First-principles data

According to PBEsol on HSE06 geometries, beryllium at the silicon position adjacent to chlorine at the carbon position in 4H-SiC (4H polytype, charge 0, spin 1/2, on the hexagonal site of C and the quasi-cubic site of Si, about C1 symmetry, nucleus: Si with 3 C at 1.83 Å, 1 Cl at 2.50 Å and 3 Si at 2.63 to 2.65 Å, with the most spin) has a Voronoi atomic spin population ρ of 0.258 electrons.